Computed values

LaPb2NbO6 [Amm2] by MACE-MPA-0+D3(BJ) (machine-learned potential) => lowest optical phonon at the zone centre (negative if imaginary) 48.26 cm⁻¹
PbAlS2F [P4/mmm] by DFT-PBEsol (remark: doubtful) => lowest optical phonon at the zone centre (negative if imaginary) 13.24 cm⁻¹
SnSi3Ge4 [P-43m] by SevenNet-0 (machine-learned potential) => lowest optical phonon at the zone centre (negative if imaginary) 82.55 cm⁻¹
Heusler TiFe2Sn by DFT-PBEsol => lowest optical phonon at the zone centre (negative if imaginary) 236.1 cm⁻¹
SnGe [P63mc], uniaxially strained by +2.4% along [0001] by GFN1-xTB (tight binding) => lowest optical phonon at the zone centre (negative if imaginary) 32.25 cm⁻¹
Ge2SSe [R-3m] by rev-vdW-DF2 => lowest optical phonon at the zone centre (negative if imaginary) -100.2 cm⁻¹
WP [P-6m2] by PET-OMat-S (machine-learned potential) => lowest optical phonon at the zone centre (negative if imaginary) 356.4 cm⁻¹
B3P2As [I-4m2] by GFN1-xTB (tight binding) => lowest optical phonon at the zone centre (negative if imaginary) 191.1 cm⁻¹